Simulation summary

When ordered NbTe0.25S1.75 (#156) (+3.38% shear strain between [11-20] and [0001]) is calculated with r2SCAN+D3(BJ), the mean NN distance is 2.493 angstrom, the minimum first-shell distance around Nb is 2.459 angstrom and the largest Nb–ligand distance in the first coordination shell is 2.791 angstrom.
When HfFe4Al (F-43m) (spins tetrahedral) is calculated with DFT (PBEsol), the mean NN distance is 2.500 angstrom.
We ran r2SCAN+rVV10 on GeTeSe (#164) (on the lattice of PtTeSe) and found that its mean NN distance is 2.721 angstrom and its Ge-site bond length averaged over the 6 nearest neighbours is 2.735 angstrom.
When IrRu4Ag (#156) (on the lattice of IrCo4Ag) is calculated with r2SCAN meta-GGA, the mean NN distance is 2.551 angstrom and the Ru-site bond length averaged over the 12 nearest neighbours is 2.594 angstrom.
We ran r2SCAN meta-GGA on Al4NP2Sb (#38) (+1.5% shear strain between [010] and [001]) and found that its mean NN distance is 2.177 angstrom, its minimum first-shell distance around N is 1.965 angstrom and its largest N–ligand distance in the first coordination shell is 2.176 angstrom.
When C4Te6 (#14) (at 8 GPa) is calculated with rVV10 (remark: doubtful), the mean NN distance is 1.919 angstrom, the minimum first-shell distance around Te is 2.051 angstrom and the largest Te–ligand distance in the first coordination shell is 2.127 angstrom.
When InAl2GaAs2Bi2 (#8) (on the lattice of InAl2GaAs2Sb2) is calculated with r2SCAN meta-GGA, the mean NN distance is 2.531 angstrom and the Bi-site bond length averaged over the 4 nearest neighbours is 2.702 angstrom.
We ran HSE06 hybrid DFT on SrGaSiH (#156) (+2.4% biaxial strain in the (10-10) plane, other dimensions held) (remark: doubtful: two programs disagree under PBEsol) and found that its mean NN distance is 2.121 angstrom, its minimum first-shell distance around Ga is 1.765 angstrom and its largest Ga–ligand distance in the first coordination shell is 1.765 angstrom.
When Ga5InN6 (#10) (on the lattice of Sc5InN6) is calculated with r2SCAN meta-GGA, the mean NN distance is 2.086 angstrom and the Ga-site bond length averaged over the 6 nearest neighbours is 2.264 angstrom.
When NpH3 (neptunium trihydride) (#164) (+3.6% biaxial strain in the (0001) plane, other dimensions held) is calculated with DFT (PBEsol), the mean NN distance is 2.072 angstrom, the minimum first-shell distance around H is 1.980 angstrom and the largest H–ligand distance in the first coordination shell is 2.507 angstrom.
When Ge2Si7C (#44) (+4.5% shear strain between [010] and [100]) is calculated with r2SCAN meta-GGA, the mean NN distance is 2.260 angstrom, the minimum first-shell distance around Ge is 2.175 angstrom and the largest Ge–ligand distance in the first coordination shell is 2.359 angstrom.
When Ru2NiSn3 (Cmmm) (on the lattice of Fe2NiSn3) is calculated with r2SCAN meta-GGA, the mean NN distance is 2.626 angstrom and the Ru-site bond length averaged over the 10 nearest neighbours is 2.678 angstrom.